{"compound": "CoWP", "space_group": "No. 189", "method": "PBEsol", "theoretical bandgap [eV]": 0.00}
{"compound": "LiTi₃", "space_group": "No. 123", "method": "HSE06", "theoretical bandgap [eV]": 0.00}